HSE06 predicts that the (110) tetragonal In4IrSc5 surface in P4/mmm, #123 (slab thickness = 8.9 Å) (remark: doubtful) has an electronic density of states near the Fermi level (within about 0.2 eV) of 0.485 states/eV per atom.

HSE06 gives a (110) film of LaSb (thickness t ≈ 15 Å) (remark: doubtful) an electronic density of states near the Fermi level (within about 0.2 eV) of 0.328 states/eV per atom.

r2SCAN predicts that the (110) cubic CuPdZrMg surface in F-43m, #216 (slab thickness = 11.3 Å) (remark: doubtful) has an electronic density of states near the Fermi level (within about 0.2 eV) of 0.722 states/eV per atom.

PBEsol predicts that the (100) surface of BaFeP in P4/nmm (9.5 Å film) has an electronic density of states near the Fermi level (within about 0.2 eV) of 1.074 states/eV per atom.

LDA gives tetragonal CuMgBa in P4/nmm, #129 an electronic density of states near the Fermi level (within about 0.2 eV) of 0.754 states/eV per atom.

mBEEF predicts that the (100) tetragonal GaZn2CaSi surface in I-4m2, #119 (slab thickness = 4.0 Å) (remark: doubtful) has an electronic density of states near the Fermi level (within about 0.2 eV) of 0.389 states/eV per atom.

LDA gives a (100) film of In5Nb2 (thickness t ≈ 10 Å) an electronic density of states near the Fermi level (within about 0.2 eV) of 0.832 states/eV per atom.

HSE06 gives the (100) monoclinic SnPd8Sb2 surface in C2/m, #12 (slab thickness = 13.8 Å) an electronic density of states near the Fermi level (within about 0.2 eV) of 0.315 states/eV per atom.

PBEsol predicts that the (11-20) hexagonal CoRu4Mo surface in P-6m2, #187 (slab thickness = 6.7 Å) has an electronic density of states near the Fermi level (within about 0.2 eV) of 1.389 states/eV per atom, a DOS spin polarization near E_F of -5.62 % and a largest on-site spin moment of 1.700 μB.

PBEsol gives tetragonal Rh3MnTi4 in P4/mmm, #123 an electronic density of states near the Fermi level (within about 0.2 eV) of 0.832 states/eV per atom, a Voigt–Reuss–Hill shear modulus of 62.01 GPa, an E_VRH of 169.3 GPa, a second-order elastic constant C11 of 323.6 GPa, a second-order elastic constant C12 of 120.3 GPa and a second-order elastic constant C13 of 183.8 GPa.

HSE06 predicts that the (110) surface of V4CrMn in P4/mmm (4.1 Å film) has an electronic density of states near the Fermi level (within about 0.2 eV) of 0.968 states/eV per atom.

TASK gives tetragonal AgPdZr in I4mm, #107 an electronic density of states near the Fermi level (within about 0.2 eV) of 0.377 states/eV per atom and an average Fermi velocity of 5.511 10⁵ m/s.

HSE06 gives tetragonal RuMo2V3 in P4/mmm, #123 an electronic density of states near the Fermi level (within about 0.2 eV) of 0.505 states/eV per atom.

PBEsol predicts that a (010) film of SnNi2Sb (approximately 10 Å thick, indexed in the unit cell of the ordered structure) has an electronic density of states near the Fermi level (within about 0.2 eV) of 0.591 states/eV per atom.

r2SCAN+SOC gives MgTiTa in P4/nmm an electronic density of states near the Fermi level (within about 0.2 eV) of 0.840 states/eV per atom.

rev-vdW-DF2 gives the (100) orthorhombic CuPd2Zr surface in Pmmn, #59 (slab thickness = 4.6 Å) an electronic density of states near the Fermi level (within about 0.2 eV) of 0.497 states/eV per atom.

HSE06 gives the (100) tetragonal SnLaSe surface in P4/nmm, #129 (slab thickness = 12.5 Å) an electronic density of states near the Fermi level (within about 0.2 eV) of 0.409 states/eV per atom.

r2SCAN+rVV10 predicts that a sheet of monoclinic Ta2NiS6 in C2/m, #12 (1-layer) has an electronic density of states near the Fermi level (within about 0.2 eV) of 0.135 states/eV per atom.

r2SCAN gives orthorhombic SnGe3 in Pmm2, #25 an electronic density of states near the Fermi level (within about 0.2 eV) of 0.032 states/eV per atom.

SOGGA predicts that the (101) surface of W5Ir4Ni in P4/mmm (10.8 Å film) has an electronic density of states near the Fermi level (within about 0.2 eV) of 0.769 states/eV per atom.

HISS predicts that the (100) tetragonal Cr3Mo4 surface in I4/mmm, #139 (slab thickness = 7.5 Å) has an electronic density of states near the Fermi level (within about 0.2 eV) of 0.563 states/eV per atom.

PBEsol gives the (0001) rhombohedral Pd6Ca2Si surface in R-3m, #166 (slab thickness = 10.1 Å) an electronic density of states near the Fermi level (within about 0.2 eV) of 0.318 states/eV per atom.

r2SCAN predicts that the (110) cubic In2RhIr surface in Fm-3m, #225 (slab thickness = 11.3 Å) has an electronic density of states near the Fermi level (within about 0.2 eV) of 0.442 states/eV per atom.

r2SCAN+rVV10 gives the (100) surface of LaCo2AsN in Cmcm (5.6 Å film) an electronic density of states near the Fermi level (within about 0.2 eV) of 0.508 states/eV per atom, a DOS spin polarization near E_F of -12.13 % and a largest on-site spin moment of 1.263 μB.